Simulation summary

Task: estimate the r2SCAN+U+rVV10 result for rhombohedral RbFeC2O6 (01-15) in R3, rhombohedral.
Answer: surface energy 0.44 J/m²

Task: estimate the r2SCAN+rVV10 result for orthorhombic SbC2N2F5 (110) in Cmcm, orthorhombic.
Answer: surface energy 0.16 J/m²

Task: estimate the DFT (r2SCAN) result for orthorhombic Ga2Ho (011) in Imma, orthorhombic.
Answer: surface energy 1.12 J/m²

Task: estimate the r2SCAN+rVV10 result for orthorhombic Al2Sr3N4 (001) in Pnna, orthorhombic.
Answer: surface energy 1.11 J/m²

Q: What does r2SCAN+rVV10 give for the (10-3) surface of RbLa4InTe4 in P2/m?
A: The surface energy is 0.59 J/m².

Task: estimate the DFT (r2SCAN) result for the (02-1) surface of Ca2Zr3O8 in P-1.
Answer: surface energy 1.01 J/m²

Q: What does r2SCAN+rVV10 give for orthorhombic Sn2LiTe3 (105) in Immm, orthorhombic?
A: The surface energy is 0.37 J/m².

Task: estimate the r2SCAN+U+rVV10 result for tetragonal FeBiO3 (212) in P4mm, tetragonal (remark: may be polar).
Answer: surface energy 1.12 J/m²

Task: estimate the DFT (r2SCAN) result for orthorhombic Zr3HfN (001) in Pmn2_1, orthorhombic.
Answer: surface energy 2.07 J/m²

Task: estimate the DFT (r2SCAN) result for orthorhombic InSc3Cu4Ba6O10Se4 (001) in Amm2, orthorhombic (remark: may be polar).
Answer: surface energy 0.81 J/m²

Q: What does DFT (r2SCAN) give for hexagonal PdLaSb (20-23) in P6_3mc, hexagonal?
A: The surface energy is 1.02 J/m².

Q: What does DFT (r2SCAN) give for CrB-type CaSi (010)?
A: The surface energy is 0.55 J/m².

Task: estimate the DFT (r2SCAN) result for hexagonal SnCuY3S7 (10-12) in P6_3, hexagonal (remark: may be polar).
Answer: surface energy 0.72 J/m²

Task: estimate the r2SCAN+rVV10 result for monoclinic Ga17O21N3 (011) in Cm, monoclinic (remark: may be polar).
Answer: surface energy 1.67 J/m²

Task: estimate the DFT (r2SCAN) result for the (001) surface of K9BaO(CN2)4F in P2.
Answer: surface energy 0.26 J/m²

Q: What does DFT (r2SCAN) give for rhombohedral CoRe3Si4 (11-23) in R3, rhombohedral (non-spin-polarized)?
A: The surface energy is 2.52 J/m².